compound & functional & remark & refractive index at 1550 nm \\
\hline
a-Ge$_{18}$Sb$_{45}$Se$_{6}$S$_{31}$ (at.%) & r2SCAN with HSE06's shift & a learned potential made the glass & 4.086 \\
a-Si$_{21}$Te$_{79}$ (at.%) & r2SCAN with HSE06's shift & a learned potential made the glass & 3.584 \\
a-Ge$_{5}$Te$_{66}$Se$_{29}$ (at.%) & r2SCAN with HSE06's shift & a learned potential made the glass & 4.200 \\
amorphous Sb12Ge11Se77 & r2SCAN with HSE06's shift & a learned potential made the glass & 2.774 \\
a-Ge$_{49}$Sb$_{15}$S$_{36}$ (at.%) & r2SCAN with HSE06's shift & a learned potential made the glass & 4.165 \\
a-Sb$_{57}$Te$_{28}$Se$_{15}$ (at.%) & r2SCAN with HSE06's shift & a learned potential made the glass & 5.219 \\
a-Ge$_{36}$Si$_{15}$Sb$_{18}$Se$_{31}$ (at.%) & r2SCAN with HSE06's shift & a learned potential made the glass & 4.023 \\
a-Ga$_{14}$As$_{24}$Sb$_{14}$Se$_{48}$ (at.%) & r2SCAN with HSE06's shift & a learned potential made the glass & 3.157 \\
a-As$_{37}$Te$_{63}$ (at.%) & r2SCAN with HSE06's shift & a learned potential made the glass & 4.535 \\
amorphous P9Te65Se26 & r2SCAN with HSE06's shift & a learned potential made the glass & 4.424 \\
amorphous Ga19Se81 & r2SCAN with HSE06's shift & a learned potential made the glass & 2.673 \\
amorphous Sb30Ge6Se57Te7 & r2SCAN with HSE06's shift & a learned potential made the glass & 3.165 \\